Calculations on Ga_Ta in tetragonal Ta4N5 (I4/m) with DFT (r2SCAN) yield a Bader charge of Ga of 1.78 e, a magnetic moment of Ga of 0 μB, a relaxation volume of -0.6 Å³ and a shortest Ga-N distance of 2.08 Å.